First-principles data

SG4 predicts that Sc₃CoGa₃Ge₂ (P6̄2m, hexagonal) has a near-Fermi-level density of states (DOS, window half-width ≈ 0.2 eV) of 0.308 states/eV per atom. HISS predicts that Mg5Ag6Ga (Immm) has a calculated band-gap energy of 0.00 eV. CHGNet 0.3.0 (machine-learned potential) gives GdSn3 (P4/mmm) (-1.5% uniaxial strain along [110]) an energy relative to the unstrained structure of -0.124 meV/atom and a uniaxial stress (+ tensile, − compressive) of 0.017 GPa. DFT-PBEsol predicts that K₂MoBr₅I (I4mm, tetragonal) has an enthalpy of formation of -1.19 eV per atom. Experiment gives CBrN (Pmmn) a density of 2.015 g/cm³ (293 K). HSE06+D3 gives CBrN (P4/nmm, tetragonal) a unit-cell edge length a of 5.099 Å, a c-axis length of 5.759 Å, a theoretical density of 2.349 g/cc and an average nearest-neighbor distance ⟨dNN⟩ of 1.363 Å. DFT-PBEsol predicts that Fe₇GaN₂ (P4/mmm, tetragonal) has a near-Fermi-level density of states (DOS, window half-width ≈ 0.2 eV) of 1.063 states/eV per atom, a spin polarisation in the vicinity of the Fermi level of -28.37 %, a maximum atom-resolved spin moment of 2.939 Bohr magnetons, a magnetocrystalline anisotropy K per atom (K > 0 for an easy axis) of -0.002 meV/atom, a magnetocrystalline anisotropy constant K (K > 0 for an easy axis) of -0.033 MJ/m³ and a mL (most magnetic element) of 0.036 Bohr magnetons. DFT-PBEsol gives RbIr₃O₆ (C2/m, monoclinic) a volume of 16.4 Å3/atom. HSE06+D3 gives C₂H₆N₁₀O₂ (P1̄, triclinic) (at 4.5 GPa) a maximum first-shell bond length around carbon of 1.421 Å and a ΔV/V of -14.45 %.